Simulation summary

LiBe4BN4 [Pmmn] by r²SCAN → enthalpy of formation -1.00 eV per atom
YOsAl(100) [Imma] by r²SCAN → electron work function 3.78 eV
Mg2SnPBr3 [P-3m1] by r²SCAN+rVV10 → mass per unit volume 4.16 g/cc, ΔE vs. competing phases 23 meV atom⁻¹, density of states at the Fermi level 0.07 per eV per atom
ZrTiMn3Ni [R3m] by r²SCAN → calculated band-gap energy 0.00 eV
CSb7 [R3m] by r²SCAN+rVV10 → volume per atom 28.8 Å3/atom
YCoMnF7 [P63mc] by r²SCAN+U → magnetization M 0.20 Bohr magnetons per atom
CoRhIr2 [P4/mmm] by r²SCAN → enthalpy of formation 0.02 eV per atom
MnSb2Se5 [P-1] by r²SCAN+rVV10 → mass per unit volume 5.47 g/cc, ΔE vs. competing phases 29 meV atom⁻¹, cohesive energy (E_coh) 3.23 eV per atom, density of states at the Fermi level 0.06 per eV per atom
B2O2S [P63/m] by r²SCAN+rVV10 → enthalpy of formation -1.83 eV per atom
VWN3 [Pmc21] by r²SCAN → enthalpy of formation -0.56 eV per atom
Ti2V3N5(201) [C2/m] by r²SCAN → surface energy σ 1.89 J m-2
LuNi4Sn2 [I4/mcm], (111) surface, no spin by r²SCAN → surface energy σ 1.46 J m-2